Simulation summary

unmodified HfO2(-111) in the monoclinic phase, ordered monolayer of the carboxylic acid C12H24O2 (R-COOH → RCOO* + H*, R = undecyl, H* on a surface anion)
functional: BEEF-vdW on rev-vdW-DF2 geometries
remark: not checked against measurements; a small difference, which magnifies errors
ΔE per added molecule (2.29 → 4.58 molecules/nm², ΔE < 0 favorable): -1.5 eV

dimolybdenum nitride (I41/amd, no. 141), unsupported 0.4-nm-thick nanosheet with (001) faces, made, 6-layer slab
functional: RPBE on rescaled r2SCAN geometries
remark: this method missed its lab check on elements' work functions
work function Φ: 3.41 eV

amorphous TiO2 surface with an OH density of 4.1 nm⁻², reaction [C2H5O]* + MoCl5 → Cl* + [C2H5O]MoCl4 at a full inhibitor layer of ethanol (bound by EtOH + OH* → C2H5O* + H2O; 4.1 per nm²), less one molecule per cell,, cell footprint 1.46 nm², gas pressure set to 10 Pa
functional: transition-state theory on r2SCAN+rVV10
remark: not checked against measurements; from a constrained structure, not a true saddle; one patch of a glass that a learned potential made; the adsorbed product is only the whole precursor, with a bridging ligand; the products lie above the transition state; with estimated vibrations
log10(r_net / s⁻¹) per site at 250 °C, competing reactions neglected: 4.1
log10(r_net / s⁻¹) per site at 400 °C, competing reactions neglected: 4.1
log10(r_net / s⁻¹) per site at 550 °C, competing reactions neglected: 3.8

W(110) with 0.9×10¹⁴ F/cm² on its terrace, etch step *W + *F → WF(g) (the W is an adatom, and takes F from the terrace), 1.13 nm² slab cell
functional: RPBE//r2SCAN+rVV10
remark: not checked against measurements; a higher saddle may lie on the way; a structure isn't fully relaxed; the saddle may be that of another motion
backward barrier from the adsorbed product state: 0.23 eV